First-principles data

Sc diffusion along the [1$\bar{2}$10] symmetric tilt boundary with a (10$\bar{1}$2) boundary plane in hcp Ru; r²SCAN (remark: this method missed its lab check); segregation energy, E$_{seg}$, with respect to the most stable bulk site in Ru (negative for attraction): -0.85 eV